DFT results

1. orthorhombic In₂Ga₂P₃Bi [Cmm2]: AK13 hole mass (harmonic mean over directions) 0.138 m_e
2. orthorhombic Au₂GeS₃ [Cmc2₁]: GGA-PBEsol hole mass (harmonic mean over directions) 0.626 m_e, shear modulus (Hill average) 7.26 GPa, Young's modulus (Hill average) 18.46 GPa, Poisson's ratio (Hill average) 0.271, longitudinal speed of sound in a polycrystal 1.886 km/s
3. rhombohedral MgHg₂Zn₂Te₅ [R3m]: r2SCAN+D3(BJ) hole mass (harmonic mean over directions) 0.163 m_e
4. monoclinic Be₂TeS [P2/m]: LDA (remark: doubtful) hole mass (harmonic mean over directions) 0.383 m_e
5. tetragonal CaSnTe₂ [P4/mmm]: r²SCAN hole mass (harmonic mean over directions) 0.049 m_e
6. KNa2As [Pmmn]: HSE03 (remark: doubtful) hole mass (harmonic mean over directions) 0.275 m_e
7. YRhH6 [R-3m]: r²SCAN hole mass (harmonic mean over directions) 0.265 m_e, shear modulus (Hill average) 48.39 GPa, Young's modulus (Hill average) 121.2 GPa, elastic constant C11 166.2 GPa, elastic constant C12 43.94 GPa
8. tetragonal K₂O (dipotassium oxide) [P4₂/mnm]: r²SCAN (remark: doubtful) hole mass (harmonic mean over directions) 4.043 m_e